Formula & Space group & Functional & Net magnetic moment [μB/atom] \\
\hline
trigonal ScZrTi & P$\bar{3}$m1, No. 164 & r2SCAN meta-GGA & 0.2 \\